NbOI$_2$ monolayer (NbOI$_2$ structure type), at +1% biaxial strain, relaxed from a polar start; r²SCAN+rVV10 (remark: not checked against measurements); 2D stress along the metal-oxygen chain axis, positive if tensile 0.93 N/m; 2D stress along the halogen-bridged axis (sign convention: tension > 0) 0.75 N/m